With RPBE on r2SCAN geometries, we obtain for Zn migration by the vacancy mechanism in HfC [Fm-3m] (on Hf's site, paired with a vacancy of Hf) (remark: not checked against measurements) a solute–vacancy binding energy (positive = attractive) of 2.53 eV.

Calculations on iridium diffusion via vacancies in Ta$_{2}$AlC [P6$_{3}$/mmc, No. 194] (substitutional on the Al site, paired with V_Al) with RPBE on r2SCAN geometries (remark: not checked against measurements) yield a solute–vacancy binding energy (positive = attractive) of -0.05 eV.

With PBEsol on r2SCAN geometries, we obtain for silicon diffusion via vacancies in IrO$_{2}$ (iridium oxide) [P4$_{2}$/mnm, No. 136] (substitutional on the Ir site, paired with V_Ir) (remark: not checked against measurements) a solute–vacancy binding energy (positive = attractive) of 0.01 eV.

With RPBE on r2SCAN geometries, we obtain for Sc migration by the vacancy mechanism in Ru2Al3 [I4/mmm] (on Al's site, paired with a vacancy of Al) (remark: not checked against measurements) a solute–vacancy binding energy (positive = attractive) of 0.08 eV.

Calculations on platinum diffusion via vacancies in ZrSi$_{2}$ (zirconium disilicide) [Cmcm, No. 63] (on Si's site, paired with a Si vacancy, axes c < a < b) with DFT (r2SCAN) (remark: not checked against measurements) yield a solute–vacancy binding energy (positive = attractive) of -0.27 eV.

With RPBE on r2SCAN geometries, we obtain for scandium diffusion via vacancies in TiAl$_{3}$ (titanium trialuminide) [I4/mmm, No. 139] (substitutional on the Al site, paired with V_Al) (remark: not checked against measurements; the host rearranges differently round the pair and the lone vacancy; in the lowest pair an atom of Ti has filled the Al vacancy and left its own site empty) a solute–vacancy binding energy (positive = attractive) of 0.73 eV.

Calculations on Ag migration by the vacancy mechanism in V2AlC [P63/mmc] (on Al's site, paired with a vacancy of Al) with optB86b-vdW on r2SCAN geometries (remark: not checked against measurements) yield a solute–vacancy binding energy (positive = attractive) of -0.07 eV.

Calculations on scandium diffusion via vacancies in ZrB$_{2}$ (zirconium diboride) [P6/mmm, No. 191] (substitutional on the Zr site, paired with V_Zr) with optB86b-vdW on r2SCAN geometries (remark: not checked against measurements; may not be converged with the cell's size) yield a solute–vacancy binding energy (positive = attractive) of -0.18 eV.

With PBEsol on r2SCAN geometries, we obtain for molybdenum diffusion via vacancies in VN (vanadium nitride) [P$\bar{6}$m2, No. 187] (on the V sublattice, in a pair with one V vacancy) (remark: not checked against measurements) a solute–vacancy binding energy (positive = attractive) of 0.47 eV.

Calculations on hafnium diffusion via vacancies in Ni$_{2}$Si (dinickel silicide) [Pnma, No. 62] (Ni sublattice, paired with V_Ni, lattice parameters b < a < c) with PBEsol on r2SCAN geometries (remark: not checked against measurements) yield a solute–vacancy binding energy (positive = attractive) of 0.46 eV.

With RPBE on r2SCAN geometries, we obtain for chromium diffusion via vacancies in Ta$_{2}$N (ditantalum nitride) [P$\bar{3}$1m, No. 162] (substitutional on the Ta site, paired with V_Ta) (remark: not checked against measurements) a solute–vacancy binding energy (positive = attractive) of 0.31 eV.

With DFT (r2SCAN), we obtain for Nb migration by the vacancy mechanism in TiSi [Pnma] (on Ti's site, paired with a vacancy of Ti, axes b < c < a) (remark: not checked against measurements) a solute–vacancy binding energy (positive = attractive) of 0.11 eV.

Calculations on gallium diffusion via vacancies in HfN (hafnium nitride) [Fm$\bar{3}$m, No. 225] (substitutional on the N site, paired with V_N) with optB86b-vdW on r2SCAN geometries (remark: not checked against measurements) yield a solute–vacancy binding energy (positive = attractive) of 0.24 eV.

Calculations on molybdenum diffusion via vacancies in Ni$_{3}$Si (trinickel silicide) [Pm$\bar{3}$m, No. 221] (substitutional on the Ni site, paired with V_Ni) with RPBE on r2SCAN geometries (remark: not checked against measurements) yield a solute–vacancy binding energy (positive = attractive) of 0.23 eV.

With DFT (r2SCAN), we obtain for scandium diffusion via vacancies in ZrC (zirconium carbide) [Fm$\bar{3}$m, No. 225] (substitutional on the Zr site, paired with V_Zr) (remark: not checked against measurements) a solute–vacancy binding energy (positive = attractive) of 0.62 eV.

With optB86b-vdW on r2SCAN geometries, we obtain for iron diffusion via vacancies in ScAl [Pm$\bar{3}$m, No. 221] (substitutional on the Sc site, paired with V_Sc) (remark: not checked against measurements; may not be converged with the cell's size) a solute–vacancy binding energy (positive = attractive) of 0.19 eV.

With PBEsol on r2SCAN geometries, we obtain for cadmium diffusion via vacancies in Al$_{3}$Sc (scandium trialuminide) [Pm$\bar{3}$m, No. 221] (substitutional on the Al site, paired with V_Al) (remark: not checked against measurements) a solute–vacancy binding energy (positive = attractive) of 0.01 eV.

With RPBE on r2SCAN geometries, we obtain for antimony diffusion via vacancies in TiSi$_{2}$ (titanium disilicide) [Fddd, No. 70] (Si-site substitutional–vacancy pair, vacancy also on the Si site, a shortest and c longest axis) (remark: not checked against measurements) a solute–vacancy binding energy (positive = attractive) of 0.50 eV.

Calculations on Re migration by the vacancy mechanism in RuSi [Pm-3m] (on Si's site, paired with a vacancy of Si) with DFT (r2SCAN) (remark: not checked against measurements; may not be converged with the cell's size) yield a solute–vacancy binding energy (positive = attractive) of 0.24 eV.

With PBEsol on r2SCAN geometries, we obtain for gold diffusion via vacancies in NbB$_{2}$ (niobium diboride) [P6/mmm, No. 191] (substitutional on the Nb site, paired with V_Nb) (remark: not checked against measurements) a solute–vacancy binding energy (positive = attractive) of 0.80 eV.

Calculations on nickel diffusion via vacancies in PtAl$_{2}$ (platinum dialuminide) [Fm$\bar{3}$m, No. 225] (substitutional on the Al site, paired with V_Al) with PBEsol on r2SCAN geometries (remark: not checked against measurements) yield a solute–vacancy binding energy (positive = attractive) of 0.29 eV.

With RPBE on r2SCAN geometries, we obtain for manganese diffusion via vacancies in Mo$_{3}$Al [Pm$\bar{3}$n, No. 223] (substitutional on the Mo site, paired with V_Mo) (remark: not checked against measurements) a solute–vacancy binding energy (positive = attractive) of 0.15 eV.

Calculations on lithium diffusion via vacancies in OsAl [Pm$\bar{3}$m, No. 221] (substitutional on the Os site, paired with V_Os) with RPBE on r2SCAN geometries (remark: not checked against measurements) yield a solute–vacancy binding energy (positive = attractive) of 0.26 eV.

With DFT (r2SCAN), we obtain for niobium diffusion via vacancies in TaB$_{2}$ (tantalum diboride) [P6/mmm, No. 191] (substitutional on the Ta site, paired with V_Ta) (remark: not checked against measurements; the ideal crystal is unstable in this method) a solute–vacancy binding energy (positive = attractive) of -0.01 eV.